r²SCAN run on low-density amorphous structure of InGaZnO4 at 4.75 grams per cubic centimetre, O atom (bonded to 2 In and 1 Ga; to 3 In and 1 Ga without the defect; 2.69 Å from the defect) at an O vacancy holding two H (charge 0; as two H on metals; the missing O was bonded to 2 In and 1 Ga; nearest metals Ga at 1.9 Å, In at 2.3 Å, In at 2.3 Å, In at 3.5 Å and Zn at 4.0 Å) (remark: such values missed their lab check; a learned potential made the glass) finished: ¹⁷O quadrupole coupling C_Q (eQV_zz/h) = 4.29 MHz, quadrupole asymmetry parameter η = 0.86